Simulation summary

InTaO2 (space group P63/mmc)
functional: r2SCAN+rVV10
net magnetic moment: 0.0 μB per atom